With r²SCAN with HSE06 band edges, we obtain for Ag on a lattice site in Ge (remark: an unsure finite-size correction; unreliable, as a larger cell changes the relaxation energy greatly; this method missed its lab check on levels) a reorganization energy for electron capture by the q = 0 defect of 0.14 eV. With DD-r²SCAN, we obtain for Mg on Al's site in rhombohedral LaAlO3 (R-3c) (net spin 1 μB at charge 0 and 0 μB at charge -1) (remark: from an extrapolated curve; such values missed their lab check) a ΔE_rel at q = 0, initial geometry q = -1 of 1.00 eV and a Huang–Rhys factor in charge state 0, starting from the geometry of charge state -1 of 28. Calculations on the P-vacancy pair (P_Si–V_Si) in quartz (SiO₂) (No. 154) (M_tot = 1 μ_B at q = -2, M_tot = 0 μ_B at q = -3, metastable state at q = -3) with HSE06 hybrid DFT (remark: one charge is never the lowest (negative U); an unsure charge correction; such values missed their lab check) yield a ΔE_rel at q = -2, initial geometry q = -3 of 1.33 eV and a ΔE_rel at q = -3, initial geometry q = -2 of 2.13 eV. With HISS, we obtain for the C-vacancy pair (C_Si–V_Si) in 4H-SiC (h and k Si sites, moment 2 μB for q = 0 and 3 μB for q = -1, metastable structure for q = 0) (remark: may be a broken-symmetry spin state; the spin is unsure; such values missed their lab check) a ΔE_rel at q = 0, initial geometry q = -1 of 0.27 eV, a Huang–Rhys factor in charge state 0, starting from the geometry of charge state -1 of 3.9, a 1D effective phonon energy ħΩ, charge 0, 0/-1 CCD of 57 meV, a ΔE_rel at q = -1, initial geometry q = 0 of 0.26 eV, a Huang–Rhys factor in charge state -1, starting from the geometry of charge state 0 of 3.8 and a 1D effective phonon energy ħΩ, charge -1, 0/-1 CCD of 55 meV. Calculations on Ca on Ga's site next to a vacancy of Ga in wurtzite GaN (P63mc) (net spin 1 μB at charge -1 and 2 μB at charge -2, in a metastable form at charge -2) with DD-r²SCAN (remark: one charge is never the lowest (negative U); the pair isn't bound at some charges; such values missed their lab check) yield a ΔE_rel at q = -1, initial geometry q = -2 of 1.01 eV, a Huang–Rhys factor in charge state -1, starting from the geometry of charge state -2 of 35, a 1D effective phonon energy ħΩ, charge -1, -1/-2 CCD of 26 meV, a 1D effective phonon energy ħΩ, charge -2, -1/-2 CCD of 28 meV and a photoluminescence linewidth at 0 K for recombination of a valence-band hole with the defect in charge state -2 of 0.43 eV. With HSE06 hybrid DFT, we obtain for H at an interstitial site in ZnSe (μ_tot(q = 0) = 1 μB, μ_tot(q = -1) = 0 μB) (remark: one charge is never the lowest (negative U); such values missed their lab check) a ΔE_rel at q = 0, initial geometry q = -1 of 0.83 eV, a Huang–Rhys factor in charge state 0, starting from the geometry of charge state -1 of 63, a 1D effective phonon energy ħΩ, charge 0, 0/-1 CCD of 13 meV, a ΔE_rel at q = -1, initial geometry q = 0 of 0.99 eV, a Huang–Rhys factor in charge state -1, starting from the geometry of charge state 0 of 53 and a 1D effective phonon energy ħΩ, charge -1, 0/-1 CCD of 18 meV. With HSE06 hybrid DFT, we obtain for Fe on Hf's site in HfZrO4 (Pc) (net spin 4 μB at charge +2 and 5 μB at charge +1, in a metastable form at charge +2) (remark: the same atoms are lower as another defect; may be a broken-symmetry spin state; the spin is unsure; from an extrapolated curve; such values missed their lab check) a ΔE_rel at q = +2, initial geometry q = +1 of 0.97 eV and a Huang–Rhys factor in charge state +2, starting from the geometry of charge state +1 of 30. With DD-r²SCAN, we obtain for Si on Al's site next to a vacancy of Al in wurtzite AlN (P63mc) (net spin 3 μB at charge +1 and 2 μB at charge 0) (remark: the spin is unsure; such values missed their lab check) a ΔE_rel at q = +1, initial geometry q = 0 of 0.76 eV, a Huang–Rhys factor in charge state +1, starting from the geometry of charge state 0 of 10, a 1D effective phonon energy ħΩ, charge +1, +1/0 CCD of 64 meV, a ΔE_rel at q = 0, initial geometry q = +1 of 0.67 eV, a Huang–Rhys factor in charge state 0, starting from the geometry of charge state +1 of 8.9 and a 1D effective phonon energy ħΩ, charge 0, +1/0 CCD of 66 meV. With r2SCAN meta-GGA, we obtain for the Mg-vacancy pair (Mg_In–V_In) in c-In₂O₃ (on In bonded to 6 O at 2.18 Å on average and In bonded to 6 O at 2.19 Å on average, magnetization 3 μB per cell at charge +1 and 2 μB per cell at charge 0) (remark: the same atoms are lower as another defect; such values missed their lab check) a ΔE_rel at q = +1, initial geometry q = 0 of 0.38 eV, a Huang–Rhys factor in charge state +1, starting from the geometry of charge state 0 of 8.9, a 1D effective phonon energy ħΩ, charge +1, +1/0 CCD of 28 meV, a ΔE_rel at q = 0, initial geometry q = +1 of 0.44 eV, a Huang–Rhys factor in charge state 0, starting from the geometry of charge state +1 of 10 and a 1D effective phonon energy ħΩ, charge 0, +1/0 CCD of 31 meV. With r2SCAN meta-GGA, we obtain for the Al-O pair (Al_Ga–Oᵢ) in InGaZnO₄ (No. 10) (cation-ordered structure, total magnetic moment 1 μB for q = +1 and 0 μB for q = 0) (remark: one charge would lose its carrier to a band; from an extrapolated curve; such values missed their lab check) a ΔE_rel at q = +1, initial geometry q = 0 of 0.80 eV and a Huang–Rhys factor in charge state +1, starting from the geometry of charge state 0 of 28. Calculations on Si on As's site next to a vacancy of As in zinc-blende GaAs (F-43m) (net spin 0 μB at charge 0 and 1 μB at charge -1) with HSE06 hybrid DFT (remark: one charge is never the lowest (negative U); such values missed their lab check) yield a ΔE_rel at q = 0, initial geometry q = -1 of 0.39 eV, a Huang–Rhys factor in charge state 0, starting from the geometry of charge state -1 of 33, a 1D effective phonon energy ħΩ, charge 0, 0/-1 CCD of 11 meV, a ΔE_rel at q = -1, initial geometry q = 0 of 0.47 eV, a Huang–Rhys factor in charge state -1, starting from the geometry of charge state 0 of 38 and a 1D effective phonon energy ħΩ, charge -1, 0/-1 CCD of 12 meV. Calculations on a Fe dopant on a B site in cubic BN (M_tot = 0 μ_B at q = +1, M_tot = 1 μ_B at q = 0, metastable state at q = 0) with DD-r²SCAN (remark: a lower electronic state was found; such values missed their lab check) yield a ΔE_rel at q = +1, initial geometry q = 0 of 0.59 eV, a Huang–Rhys factor in charge state +1, starting from the geometry of charge state 0 of 6.2, a 1D effective phonon energy ħΩ, charge +1, +1/0 CCD of 84 meV, a ΔE_rel at q = 0, initial geometry q = +1 of 0.63 eV, a Huang–Rhys factor in charge state 0, starting from the geometry of charge state +1 of 6.5 and a 1D effective phonon energy ħΩ, charge 0, +1/0 CCD of 87 meV.